{"compound": "a shorted capacitor of polar (Pca21) Hf0.5Zr0.5O2 (001) between Mo(110) electrodes", "system": "8 cation planes thick, ordered alloy, bcc Mo strained to fit the film, abrupt single-domain model, polarization counted from cubic fluorite, polarized from bottom to top, with one added O atom between cation planes 5 and 6 from the bottom, one per 79 Å², neutral cell", "method": "LDA on r2SCAN+rVV10 geometries", "remark": "not checked against measurements; the added atom left the layer that it was put in; the defect may be spread over several sites; includes a change in the film far from the defect", "oxygen insertion energy referenced to O2 at 0 K, uncorrected [eV]": -4.03}
{"compound": "shorted FeCAP made of (001)-oriented Pca21 Hf0.5Zr0.5O2 and (111)-oriented, titanium-terminated TiN electrodes", "system": "8 cation planes thick, ordered alloy, rock-salt TiN strained to fit the film, abrupt single-domain model, polarization counted from cubic fluorite, polarized from bottom to top, with one added O atom in the bottom electrode, one per 79 Å², neutral cell", "method": "RPBE on r2SCAN+rVV10 geometries", "remark": "not checked against measurements; an electrode reconstructed; the defect may be spread over several sites; the film became distorted at an interface", "oxygen insertion energy referenced to O2 at 0 K, uncorrected [eV]": -3.96}